{"formula": "orthorhombic PtPdS2", "sg": "Pmmm", "xc": "DFT-HSE06", "electronic permittivity": 11.0, "refractive index": 3.32, "birefringence": 0.779, "reflectance below the gap": 0.288, "electronic polarisability [Å³ per formula unit]": 13.8}
{"formula": "orthorhombic Sr4AsNTe", "sg": "Cmcm", "xc": "HSE06 + SOC", "undoped Seebeck coefficient with scattering by density of states (600 K) [μV/K]": -716, "undoped Seebeck coefficient with scattering by density of states (900 K) [μV/K]": -534}
{"formula": "chalcopyrite ZnSiAs2", "sg": "I-42d", "xc": "DFT-r2SCAN", "mean on site force constant (Zn) [N/m]": 108, "mean on site force constant (Si) [N/m]": 211, "mean on site force constant (As) [N/m]": 184}
{"formula": "γ-Y2Si2O7", "xc": "DFT-r2SCAN", "rms displacement at 298 K (Y, a) [Å]": 0.079, "rms displacement at 298 K (Y, b) [Å]": 0.063, "rms displacement at 298 K (Y, c) [Å]": 0.067, "rms displacement at 298 K (Si, a) [Å]": 0.062, "rms displacement at 298 K (Si, b) [Å]": 0.063, "rms displacement at 298 K (Si, c) [Å]": 0.067}
{"formula": "Cr3C2", "sg": "Pnma", "case": "at 300 K", "observed": "thermal conductivity 19.2 W/(m K) (293 K)", "xc": "DFT-r2SCAN", "remark": "metallic, and in good metals electrons carry most of the heat; the lattice part leaves out scattering by electrons, so may be too high", "lattice thermal conductivity [W/(m K)]": 16, "isotopically pure lattice thermal conductivity [W/(m K)]": 16, "lattice thermal conductivity in 100 nm grains [W/(m K)]": 11, "lattice thermal diffusivity [mm²/s]": 4.6, "isochoric heat capacity [MJ/(m³ K)]": 3.50, "heat capacity weighted anharmonic linewidth percent of frequency": 0.96}
{"formula": "monoclinic TeSe5", "sg": "C2", "case": "holes", "xc": "r2SCAN + SOC", "remark": "The undoped crystal's own electrons and holes change the coefficient by 10 μV/K or more up to 10¹⁸ per cm³ at 900 K, and the second set's often at heavier doping and lower temperature too. Those values hang on the gap, and on giving electrons and holes the same relaxation time. r2SCAN usually makes a gap too narrow. HSE06 gives these bands a gap of 1.28 eV", "Seebeck coefficient at 300 K (doping 1e+18 per cm³) [μV/K]": 578, "Seebeck coefficient at 300 K (doping 1e+19 per cm³) [μV/K]": 384, "Seebeck coefficient at 300 K (doping 1e+20 per cm³) [μV/K]": 210, "Seebeck coefficient at 300 K (doping 1e+21 per cm³) [μV/K]": 55}
{"formula": "orthorhombic Zn2MgS3", "sg": "Cmc2_1", "case": "holes", "xc": "HSE06 + SOC", "highest power factor over relaxation time (with a coefficient of at least 100 microvolt per K, 300 K) [×10¹⁰ W/(m K² s)]": 12}
{"formula": "cubic Hg3MgTe4", "sg": "P-43m", "xc": "r2SCAN+rVV10 and r2SCAN", "elastic constant (C11) [GPa]": 51.9, "elastic constant (C12) [GPa]": 37.0, "elastic constant (C44) [GPa]": 19.0}
{"formula": "tetragonal Cr2CuO4", "sg": "I4_1/amd", "case": "at 600 kelvin", "xc": "r2SCAN+U", "median free path (heat carriers) [nm]": 5.9, "median speed (heat carriers) [km/s]": 3.6, "median lifetime (heat carriers) [ps]": 1.8}
{"formula": "monoclinic CuAgGeSe3", "sg": "Cc", "case": "electron transport", "xc": "HSE06 + SOC", "highest power factor over relaxation time (with a coefficient of at least 100 microvolt per K, 300 K) [×10¹⁰ W/(m K² s)]": 1.0, "highest power factor over relaxation time (with a coefficient of at least 100 microvolt per K, 600 K) [×10¹⁰ W/(m K² s)]": 3.0}
{"formula": "In2GaVO6", "sg": "R3", "case": "at 300 K", "xc": "r2SCAN+U", "lattice thermal conductivity [W/(m K)]": 7.0, "isotopically pure lattice thermal conductivity [W/(m K)]": 7.0, "lattice thermal conductivity in 100 nm grains [W/(m K)]": 4.5, "lattice thermal diffusivity [mm²/s]": 2.4, "isochoric heat capacity [MJ/(m³ K)]": 2.89, "heat capacity weighted anharmonic linewidth percent of frequency": 2.4}
{"formula": "monoclinic Pb2TeO5", "sg": "C2/c", "xc": "DFT-r2SCAN", "mean on site force constant (Pb) [N/m]": 103, "mean on site force constant (Te) [N/m]": 638, "mean on site force constant (O) [N/m]": 179}
{"formula": "Mn5CrO8", "sg": "C2/m", "xc": "r2SCAN+U", "percent change of axes for 1 percent of volume (a)": 0.38, "percent change of axes for 1 percent of volume (b)": 0.28, "percent change of axes for 1 percent of volume (c)": 0.29}
{"formula": "orthorhombic ZrInMnS3", "sg": "Cmcm", "xc": "DFT-r2SCAN", "remark": "has imaginary modes", "most imaginary phonon frequency [cm-1]": -23, "highest phonon frequency [cm-1]": 341}
{"formula": "tetragonal MoEuO4", "sg": "I4_1/a", "xc": "DFT-r2SCAN", "nearest neighbours (Mo–O) [Å]": 1.79, "nearest neighbours (Eu–O) [Å]": 2.52}
{"formula": "orthorhombic Al4InS7", "sg": "Pmn2_1", "case": "at 600 kelvin", "xc": "DFT-r2SCAN", "lattice thermal conductivity (a) [W/(m K)]": 1.2, "lattice thermal conductivity (b) [W/(m K)]": 1.6, "lattice thermal conductivity (c) [W/(m K)]": 2.0}